Computed values

Calculations on the (100) surface of Ru2SeS3 in P21 (ending in 2 S over Ru, from the bulk band edges) with HSE yield a valence band maximum below the vacuum level of 5.92 eV.
Calculations on AgF6Pt (10-1) in P-1, #2 (terminated by a half layer of F over F, from the bulk band edges) with r²SCAN yield a valence band maximum below the vacuum level of 8.38 eV.
With HSE, we obtain for K2MoO3S (001) in C2/m, #12 (terminated by S over O, from the bulk band edges) a valence band maximum below the vacuum level of 6.97 eV.
With r²SCAN, we obtain for the (110) surface of DyNiBi in F-43m (ending in DyNiBi over DyNiBi, from the bulk band edges) (remark: 4f levels left out) a valence band maximum below the vacuum level of 3.65 eV.
With r2SCAN+rVV10, we obtain for BaCaMnTe3 (100) in Cmcm, #63 (terminated by BaCaMnTe3 over BaCaMnTe3, from the bulk band edges) a valence band maximum below the vacuum level of 4.78 eV.
With HSE, we obtain for InMg2O6Sb (11-20) in R3, #146 (terminated by O over O, O and Mg2InSb, from the bulk band edges) a valence band maximum below the vacuum level of 8.80 eV.
Calculations on chalcopyrite As2BeSn (101) (terminated by As over Sn, from the bulk band edges) with r²SCAN yield a valence band maximum below the vacuum level of 4.75 eV.
With HSE, we obtain for the (10-11) surface of Ba3NiTa2O9 in P-3m1 (ending in half a plane of NiO2 over BaO, from the bulk band edges) a valence band maximum below the vacuum level of 6.31 eV.